With r2SCAN, we obtain for a neutral vacant oxygen site (Va_O) in Ba2LuNbO6 (Fm-3m) (O-rich regime) an energy of formation of 6.8 eV.